{"formula": "orthorhombic Ge2N2O", "sg": "Imm2", "xc": "DFT (r2SCAN)", "conduction-band density-of-states effective mass [mₑ]": 0.34, "effective density of states at the conduction band edge at 300 K [cm⁻³]": 4.9e+18, "ΔE to next CB [eV]": 1.54, "hole effective mass [mₑ]": 1.6, "valence band DOS mass [mₑ]": 1.6, "effective density of states in the valence band at 300 K [cm⁻³]": 5.3e+19}
{"formula": "MgGa4", "sg": "I4/mmm", "xc": "DFT (r2SCAN)", "ΔEf [eV per atom]": 0.00}
{"formula": "hexagonal InNi3", "xc": "DFT (r2SCAN)", "bulk elastic modulus [GPa]": 167}
{"formula": "orthorhombic Au2Mn", "sg": "Cmcm", "xc": "DFT (r2SCAN)", "net spin moment [μB per atom]": 0.00, "lab value": "Au2Mn (I4/mmm): saturation moment per atom = 1.16 μB (in a saturating field, field-induced ferromagnetic state, above 20 kOe)"}
{"formula": "tetragonal CaO8PuV2", "sg": "I-4m2", "xc": "r2SCAN+U", "average Bader charge of Ca [e]": 1.65, "average Bader charge of Pu [e]": 2.63, "average Bader charge of V [e]": 2.28, "average Bader charge of O [e]": -1.10}
{"formula": "monoclinic F6HSb", "sg": "C2/m", "xc": "r2SCAN+rVV10", "m* of holes at 5° from the c-axis [mₑ]": 2.2, "effective mass of holes in the b direction [mₑ]": 4.6, "hole effective mass at 5° from the normal to the bc plane [mₑ]": 16}
{"formula": "ZrTiFe2", "sg": "P4/mmm", "xc": "DFT (r2SCAN)", "real permittivity ε′ at 633 nm": 3.1, "optical dielectric constant (imaginary part, 633 nm)": 19}
{"formula": "orthorhombic Pd3SnTe", "sg": "Pmc2_1", "xc": "DFT (r2SCAN)", "CIE 1976 lightness": 80, "CIE a*": 2, "CIELAB b* (+ yellow, − blue)": 10, "chroma in the CIE L*a*b* colour space": 10}
{"formula": "orthorhombic CsF6MgTi", "sg": "Imma", "xc": "r2SCAN+U", "electron effective mass along b [mₑ]": 3.3}
{"formula": "trigonal Mg5P4Sr", "sg": "P-3m1", "xc": "DFT (r2SCAN)", "B/G ratio": 1.77, "longitudinal elastic wave velocity (vl) [km/s]": 6.47, "sound velocity vT (shear mode) [km/s]": 3.67, "average sound speed v_avg [km/s]": 4.08, "T_Debye [K]": 438, "minimum lattice thermal conductivity κ_min [W m⁻¹ K⁻¹]": 1.0}
{"formula": "orthorhombic NbPdSi", "sg": "Pnma", "xc": "DFT (r2SCAN)", "mean imaginary dielectric constant ε₂ due to interband transitions at wavelengths of 800 to 2500 nm": 29}
{"formula": "orthorhombic BaBrI2K", "sg": "Cmcm", "xc": "hybrid DFT (HSE06)", "theoretical E_gap [eV]": 4.47}
{"formula": "Mg3HfAu4", "sg": "P4/mmm", "xc": "DFT (r2SCAN)", "11 component of the elastic stiffness tensor in Voigt notation [GPa]": 123, "12 component of the elastic stiffness tensor in Voigt notation [GPa]": 87.6, "13 component of the elastic stiffness tensor in Voigt notation [GPa]": 90.1, "33 component of the elastic stiffness tensor in Voigt notation [GPa]": 127, "44 component of the elastic stiffness tensor in Voigt notation [GPa]": 60.7, "66 component of the elastic stiffness tensor in Voigt notation [GPa]": 55.7}
{"formula": "tetragonal BiMgPt6", "sg": "P4/mmm", "xc": "DFT (r2SCAN)", "bare conduction-electron plasma energy Ep [eV]": 3.30, "minimum unscreened ħω_p over polarizations [eV]": 3.24, "energy of the lowest-lying plasmon [eV]": 21.37, "solar absorptance αs (opaque) [%]": 39, "visible transmittance T_vis at a film thickness of 10 nm [%]": 13, "width of the hyperbolic region [eV]": 0.00}
{"formula": "brannerite-type manganese metavanadate", "xc": "r2SCAN+U", "44 component of the elastic stiffness tensor in Voigt notation [GPa]": 51.7, "55 component of the elastic stiffness tensor in Voigt notation [GPa]": 48.9, "66 component of the elastic stiffness tensor in Voigt notation [GPa]": 59.0, "15 component of the elastic stiffness tensor in Voigt notation [GPa]": -9.4, "25 component of the elastic stiffness tensor in Voigt notation [GPa]": -28.5, "35 component of the elastic stiffness tensor in Voigt notation [GPa]": -40.9}
{"formula": "orthorhombic MoPd5Pt2", "sg": "Pbam", "xc": "DFT (r2SCAN)", "absorption cross section per unit volume of a small sphere in water from 400 to 700 nm [μm²/μm³]": 8.9, "absorption cross section per unit volume of a small sphere in water from 700 to 1350 nm [μm²/μm³]": 2.0}